{"compound": "Mg4B2O3", "space_group": "P-3m1, trigonal", "method": "r2SCAN", "contrast of the reflectance between polarisations at 633 nm [points]": 12, "mean ε2 of the transitions between bands from 800 to 2500 nm": 0.1, "mean absorption of a small sphere in water from 700 to 1350 nm [μm² per μm³]": 8.1, "mean absorption of a small sphere in water from 400 to 700 nm [μm² per μm³]": 18.6}
{"compound": "LiSrO", "space_group": "P4/nmm, tetragonal", "method": "r2SCAN", "contrast of the reflectance between polarisations at 633 nm [points]": 11, "redness a* less yellowness b*": 19}
{"compound": "Ba6SrBi3F8", "space_group": "P4/mmm, tetragonal", "system": "wavelength: 633, thickness: 10", "method": "PBEsol", "contrast of the reflectance between polarisations at 633 nm [points]": 11, "mean absorption of a small sphere in water from 400 to 700 nm [μm² per μm³]": 2.7, "mean absorption of a small sphere in water from 700 to 1350 nm [μm² per μm³]": 32.5, "mean ε2 of the transitions between bands from 800 to 2500 nm": 0.0}
{"compound": "Mo4C15O4N3Cl8", "space_group": "Amm2, orthorhombic", "method": "r2SCAN", "contrast of the reflectance between polarisations at 633 nm [points]": 69}
{"compound": "Sr2LaBiAlO4", "space_group": "P4/nmm", "method": "r2SCAN", "contrast of the reflectance between polarisations at 633 nm [points]": 33, "mean ε2 of the transitions between bands from 800 to 2500 nm": 0.0, "mean absorption of a small sphere in water from 700 to 1350 nm [μm² per μm³]": 33.4, "mean absorption of a small sphere in water from 400 to 700 nm [μm² per μm³]": 5.0}
{"compound": "CuZnS2", "space_group": "P3m1", "method": "r2SCAN", "contrast of the reflectance between polarisations at 633 nm [points]": 13, "mean ε2 of the transitions between bands from 800 to 2500 nm": 11.6, "mean absorption of a small sphere in water from 700 to 1350 nm [μm² per μm³]": 35.3, "mean absorption of a small sphere in water from 400 to 700 nm [μm² per μm³]": 8.2}
{"compound": "La2BiO2", "space_group": "I4/mmm, tetragonal", "method": "r2SCAN", "contrast of the reflectance between polarisations at 633 nm [points]": 24, "mean ε2 of the transitions between bands from 800 to 2500 nm": 0.3, "mean absorption of a small sphere in water from 700 to 1350 nm [μm² per μm³]": 28.0, "mean absorption of a small sphere in water from 400 to 700 nm [μm² per μm³]": 6.2}
{"compound": "CaHf3S6", "space_group": "C2/m", "system": "wavelength: 633, thickness: 10", "method": "PBEsol", "contrast of the reflectance between polarisations at 633 nm [points]": 9, "mean absorption of a small sphere in water from 400 to 700 nm [μm² per μm³]": 10.2, "mean absorption of a small sphere in water from 700 to 1350 nm [μm² per μm³]": 16.7, "mean ε2 of the transitions between bands from 800 to 2500 nm": 0.1}